{"formula": "gallium(III) arsenide (GaAs)", "sg": "F-43m", "case": "Sb_As at the Ga core of the perfect 60° dislocation, Burgers vector 1/2⟨110⟩, line along ⟨110⟩, glide plane (111), core structure: glide set, with a 5/7 ring and a single period, one defect per 16.0 Å of line", "xc": "r2SCAN meta-GGA", "remark": "this method missed its lab check in Si", "defect–dislocation interaction energy at defect charge q = 0, with attraction counted as positive [eV]": 0.56}